Computed values

Formula  Symmetry  Method  Result
triclinic Na2Os4O7(SeO3)4  No. 2  r2SCAN  atomic volume 13 Å³/atom
α-nickel monosulfide  No. 194  r2SCAN  electric field gradient Vzz at Ni 0.31 ×10²¹ V/m²; EFG asymmetry parameter η at the Ni site 0.00; size of the Ni NMR quadrupolar coupling CQ 1.20 MHz; highest-frequency Ni NQR line 0.599 MHz; electric field gradient Vzz at S -3.01 ×10²¹ V/m²; EFG asymmetry parameter η at the S site 0.00